{"compound": "C diffusion along the Σ5 (210)[001] symmetric tilt grain boundary in bcc W", "method": "r²SCAN", "remark": "this method missed its lab check", "energy barrier for interstitial carbon migration parallel to [1-20] [eV]": 2.08}
{"compound": "diffusion of C along the Rh(111)–Ti(0001) coincidence boundary", "system": "domain matching at 16:13 surface unit cells, 13.9° twist, Ti carrying strains of 1.6% and 1.6%", "method": "GGA-PBEsol", "remark": "the same calculation in r2SCAN missed its lab check; an idealized interface; the defect probably lies lower away from the interface", "energy barrier for interstitial carbon migration parallel to [-101] [eV]": 0.72, "energy barrier for interstitial carbon migration parallel to [1-21] [eV]": 0.72}